Simulation summary

Within OFR2, orthorhombic Sr2GdO4 (Pbam) is found to have a calculated bandgap of 0.00 eV.